Computed values

formula	symmetry	method	result
Ni7ZnAs2	No. 139	r2SCAN meta-GGA	crystal density 8.46 g/cm3; energy relative to the most stable decomposition products 29 meV per atom; atomisation energy per atom 4.15 eV per atom; electronic DOS g(E_F) 0.49 per eV per atom
BeAl2SiN4	No. 121	r2SCAN meta-GGA	crystal density 3.25 g/cm3; energy relative to the most stable decomposition products 49 meV per atom; atomisation energy per atom 5.82 eV per atom
MnFe4	No. 69	r2SCAN meta-GGA	crystal density 7.64 g/cm3; energy relative to the most stable decomposition products 86 meV per atom; atomisation energy per atom 4.29 eV per atom; electronic DOS g(E_F) 0.78 per eV per atom
BaCo2(AsO4)2	R-3	r²SCAN+U	crystal density 5.19 g/cm3; energy relative to the most stable decomposition products -28 meV per atom